Calculated properties

Task: estimate the PBEsol result for Fe7Pt8Ni (space group No. 65) (-3% biaxial strain in the (001) plane).
Answer: density of states within about 0.4 eV of the Fermi energy 0.916 states/eV per atom, DOS spin polarization near E_F -28.71 %, highest spin moment of any atom 2.842 μ_B, strain energy per atom 37.80 meV/atom and average in-plane stress (tensile positive) -15.15 GPa

Task: estimate the PBEsol result for La7Ni3 (space group No. 186).
Answer: density of states within about 0.4 eV of the Fermi energy 1.090 states/eV per atom

Q: What does PBEsol give for Hf2Zr3Ti2N7 (space group C2/m) (-3% uniaxial strain along [001])?
A: The density of states within about 0.4 eV of the Fermi energy is 0.359 states/eV per atom, the strain energy per atom is 15.21 meV/atom and the σ (uniaxial, tension positive) is -14.79 GPa.

Q: What does PBE give for TiS (space group Pnma) (on the lattice of TiSe)?
A: The density of states within about 0.4 eV of the Fermi energy is 0.685 states/eV per atom.